Calculated properties

SnGeSi₂O₈ (C2, No. 5)
functional: PBE0
remark: doubtful: it includes the strain energy of another functional's geometry
formation energy referenced to the C2221 phases of SnSiO₄ and GeSiO₄: 1.214 meV atom⁻¹